Computed values

At the r2SCAN+rVV10 level, Li$_{7}$Ca$_{6}$ intermetallic in R$\bar{3}$m shows an E$_{form}$ of 0.00 eV/atom.
According to DFT (r2SCAN), Nb3Zn4Al3 in Cmmm has a computed bandgap of 0.00 eV.
According to r2SCAN+rVV10, RbLuSe2 in R-3m has a density of 6.02 g/cm^3, a formation energy with respect to competing phases of -187 meV/atom and a cohesive energy of 4.68 eV/atom.
According to r2SCAN+U, MnSnF$_{6}$ (manganese tin fluoride) in Fm$\bar{3}$m has a largest site-resolved magnetic moment of 4.27 μB, a μ$_{0M}$ of 0.00 T and a FM stabilisation energy against the most favourable competing order of -7 meV per magnetic atom.